DFT results

Within HSE06, InGa2BSb4 (Pm) is found to have a volume of 27 Å³/atom.

Within r2SCAN, HfCrAg intermetallic (P4/nmm, #129) is found to have a density of 11.28 g/cm³, a mean distance to the nearest neighbour of 2.705 Å, a lattice constant a of 2.965 Å, a lattice constant c of 11.33 Å and a mean distance from the Cr site to its 14 nearest neighbours of 2.846 Å.